| formula | space group | case | method | remark | result | observed |
|---|---|---|---|---|---|---|
| tetragonal MnNi$_{2}$Al$_{3}$ | P4/mmm | - | SevenNet-l3i5 (machine-learned potential) | not the ground state | C$_{44}$ 91.01 GPa; ν$_{H}$ 0.339; polycrystalline longitudinal elastic wave velocity v$_{l}$ 6.735 km s⁻¹; polycrystalline shear wave velocity 3.327 km s⁻¹; Debye temperature from elastic constants 480.6 K | - |
| tetragonal GdCoGe$_{3}$ | I4mm | - | HSE06 | without LO-TO splitting | top zone-centre optical mode 310 1/cm | - |
| monoclinic ferrous bromide | C2/m | - | HSE06 | not the ground state; doubtful | calculated bandgap 2.94 eV | - |
| monoclinic C$_{8}$H$_{4}$N$_{2}$Se$_{2}$ | P2$_{1}$/c | - | GW (G0W0 from r²SCAN) | - | calculated lowest direct bandgap 4.867 eV | - |
| monoclinic BeCdHgS$_{3}$ | Cm | - | PET-MAD-S 1.6 (machine-learned potential) | - | formation energy -0.73 eV/atom | - |
| monoclinic ZrPt$_{2}$Se$_{6}$ | C2/m | - | PET-MAD-S 1.6+D3(BJ) (machine-learned potential) | - | G$_{H}$ 20.65 GPa; VRH Young's modulus 52.37 GPa; ν$_{H}$ 0.268 | - |
| orthorhombic NiPdIn$_{2}$ | Pmm2 | - | HSE12s | - | calculated bandgap 0.00 eV | - |
| MgZn4Se5 | I4/mmm | - | PET-OMat-S (machine-learned potential) | without LO-TO splitting | top zone-centre optical mode 211 1/cm | - |
| orthorhombic In$_{4}$GaPAs$_{4}$ | Imm2 | - | SevenNet-0 (machine-learned potential) | - | minimum optical phonon frequency ω$_{min}$ at the Γ point (imaginary modes negative) 47.20 1/cm | - |
| ordered SnSe$_{0.5}$Te$_{0.5}$ | - | two-dimensional crystal, under an in-plane biaxial strain of +2.4% | MS2 | - | electron affinity 3.68 eV | - |
| rhombohedral Pb$_{4}$GeS$_{2}$Se$_{3}$ | R-3m | biaxial ε$_{∥}$ = -1.5%, (11-20) plane | HISS | - | calculated bandgap 0.61 eV | - |
| tetragonal MoMn$_{2}$Al$_{5}$ | I4/mmm | uniaxial [100] strain of -1.5% | r2SCAN | - | electronic DOS in a window of about ±0.2 eV centered on the Fermi energy 0.439 states/eV per atom; spin polarisation of the electronic states near the Fermi level 18.49 %; largest single-site spin moment (m$_{max}$) 2.790 μB; strain-induced change in total energy 1.392 meV per atom; tension-positive uniaxial stress -2.086 GPa | - |
| orthorhombic FeRhNi$_{4}$ | Amm2 | biaxial ε$_{∥}$ = -1%, (001) plane | BEEF-vdW | - | electronic DOS in a window of about ±0.2 eV centered on the Fermi energy 0.931 states/eV per atom; spin polarisation of the electronic states near the Fermi level -60.82 %; largest single-site spin moment (m$_{max}$) 2.813 μB | - |
| hexagonal CuAg$_{6}$Bi$_{2}$ | P-62m | in the CuAg$_{6}$Sb$_{2}$ lattice | r2SCAN | - | average nearest-neighbour interatomic distance 2.654 Å; Bi-site bond length averaged over the 9 nearest neighbours 2.961 Å | - |
| tetragonal Ti$_{4}$CoGa$_{3}$ | P4/mmm | - | HSE12 | - | electronic DOS in a window of about ±0.2 eV centered on the Fermi energy 0.327 states/eV per atom | - |
| Hf3Mn2Co2 | C2/m | - | r2SCAN | doubtful: it includes the strain energy of another functional's geometry | formation energy -0.02 eV/atom | - |
| orthorhombic Pd$_{3}$ZnO$_{6}$ | Cmmm | uniaxial [010] strain of -1% | PET-OMAD-S (machine-learned potential) | - | atomic volume 10.8 Å³/atom | - |
| Hf4Co2NiPd | Pmm2 | - | r2SCAN | - | formation energy -0.45 eV/atom | - |
| orthorhombic Ta$_{3}$W$_{3}$Mo$_{2}$ | Cmm2 | - | PBEsol | - | electronic DOS in a window of about ±0.2 eV centered on the Fermi energy 0.583 states/eV per atom | - |
| trigonal SnMo$_{2}$Se$_{4}$Te$_{2}$ | P3m1 | - | HSE06 | - | calculated bandgap 0.00 eV | - |
| rhombohedral SrLa$_{2}$TaO$_{6}$ | R-3 | - | r2SCAN | - | formation energy -3.33 eV/atom | - |
| rhombohedral LuAsO$_{3}$ | R3m | - | LDA | - | bulk modulus 86 GPa | - |
| monoclinic antimony tritelluride | P2$_{1}$/m | - | r²SCAN+D3(BJ) | - | harmonic mean of the directional hole effective masses 0.459 m0; optical transition energy (median) 1.603 eV | Sb2Te3 (R-3m): hole mass = 0.34 m_e (300 K) |
| C10H8I2N2Ni | C2/c | - | rVV10 | - | formation energy -0.14 eV/atom | - |